Crystal  Space group  Method  Remark  Wavenumber of the lowest-lying optical phonon at the Brillouin zone centre (negative if imaginary) [1/cm]
BaIrSnO6  P312  DFT-HSE06  not the ground state  86.18